Simulation summary

Crystal & Space group & Functional & Remark & Top optical phonon [cm⁻¹] \\
\hline
nickel niobium oxide NiNbO$_4$ & C2/m & MACE-MPA-0 (machine-learned potential) & without LO-TO splitting & 842 \\
zirconium titanium carbide Zr$_2$Ti$_2$C$_3$ & C2/m & GGA-PBEsol & without LO-TO splitting & 646 \\